First-principles data

Crystal & Symmetry & Functional & V/N [Å³/atom] \\
\hline
C22H32N8O10PtS4 & P-1 & r2SCAN+rVV10 & 10 \\
La$_{3}$Rh$_{2}$Ag$_{2}$Ge$_{4}$ & Immm & r2SCAN meta-GGA & 22 \\
Ta$_{5}$Ru$_{6}$Cu & Immm & r2SCAN meta-GGA & 15 \\
V$_{2}$MoSiO$_{6}$ & P1 & r2SCAN+U & 10 \\
Li$_{3}$CeTh$_{2}$Se$_{6}$ & C2/m & r2SCAN meta-GGA & 25 \\
Ca$_{3}$Cu$_{2}$Ag$_{4}$ & C2/m & r2SCAN meta-GGA & 22 \\
TlCrCl3 & Pnma & r2SCAN+U+rVV10 & 24 \\
YCu2Zn2 & P4/nmm & r2SCAN meta-GGA & 17 \\
KSrPd$_{4}$ & F-43m & r2SCAN meta-GGA & 20 \\
HfRhCu$_{4}$ & F-43m & r2SCAN meta-GGA & 13 \\
BiU$_{3}$O$_{4}$ & P4/mmm & r2SCAN+U & 18 \\
BaSrMgZn & F-43m & r2SCAN meta-GGA & 35 \\
C$_{17}$H$_{11}$FN$_{4}$O$_{3}$S$_{2}$ & P-1 & r2SCAN+rVV10 & 11 \\
Ca$_{2}$SnTe$_{3}$ & P-3m1 & r2SCAN+rVV10 & 32 \\
HfZr$_{2}$Pd$_{2}$Cu$_{2}$As$_{4}$ & Pm & r2SCAN meta-GGA & 18 \\
Ba$_{6}$Si$_{2}$I$_{3}$Br & C2/m & r2SCAN+rVV10 & 42 \\